With HSE06, we obtain for omega-phase Ti (ε = +2.4% along [1-100], all other strain components zero) (remark: without LO-TO splitting) an ω$_{max}$(Γ) of 246 cm⁻¹.
With HSE06, we obtain for rock salt MgSe a maximum zone-centre vibrational frequency of the computational cell of 328.1 cm⁻¹.
With MACE-MPA-0 (machine-learned potential), we obtain for SrSb$_2$Sc$_2$O$_7$ (R32) a bulk modulus of 37 GPa.
With SevenNet-0 (machine-learned potential), we obtain for Nb$_2$CSb MAX phase a cell volume per atom of 16.2 A^3/atom.
With HSE06, we obtain for Ga$_2$AlBAs$_4$ (P3m1) a c$_{13}$ of 35.72 GPa, a c$_{33}$ of 203.8 GPa, a c$_{44}$ of 43.25 GPa, a Poisson's ratio ν$_H$ in the Hill approximation of 0.238, a Vickers hardness H$_V$ from an empirical formula of 7.833 GPa and a longitudinal sound velocity v$_l$ (polycrystalline) of 5.598 km/s.
With PBEsol, we obtain for NaLi3Be2TeS3 (Cm) a ΔH$_f$ of -1.03 eV atom⁻¹.
Calculations on Y$_3$SbBi$_2$ (P-3m1) with PBEsol yield a bulk modulus of 62 GPa.
With HSE06, we obtain for ordered PbS$_{0.6}$Se$_{0.4}$ (R-3m) (ε = -4.5% along [0001], all other strain components zero) a calculated E$_g$^dir of 0.585 eV, a ΔE vs. the undeformed cell of 14.75 meV atom⁻¹ and an applied uniaxial stress (σ > 0 for tension) of -3.846 GPa.